DFT results

According to r²SCAN, chalcopyrite magnesium germanium phosphide has a formation energy of -0.40 eV per atom.

According to r²SCAN, Hf3GeC (space group Cmcm) (fixed Hf3SiC cell) has a density of electronic states g(E) within roughly 0.2 eV on either side of the Fermi level of 0.447 states/eV per atom.